First-principles data

With DD-PBE0 on HSE06 geometries, we obtain for a substitutional Mg impurity at the Sn site in rutile SnO2 (P42/mnm) (charge -1, spin 1/2, about Cs symmetry, nucleus: Sn with 6 O at 2.01 to 2.08 Å, 4.66 Å from the atom with the most spin) (remark: the isotropic part lacks core polarization) an isotropic component of the tin-119 hyperfine tensor of 17.2 MHz and an A_dip(¹¹⁹Sn) (A∥ = A_iso + 2A_dip) of 0.34 MHz. Calculations on Sn on Si's site next to interstitial F in diamond cubic Si (Fd-3m) (charge 0, spin 1/2, about Cs symmetry, nucleus: Sn with 1 F at 2.20 Å and 3 Si at 2.51 Å, part of the defect and with the most spin) with r²SCAN on HSE06 geometries (remark: this charge is never the stable one; probably depends on the cell's size; the isotropic part lacks core polarization) yield an isotropic component of the tin-119 hyperfine tensor of -893 MHz and an A_dip(¹¹⁹Sn) (A∥ = A_iso + 2A_dip) of -142 MHz.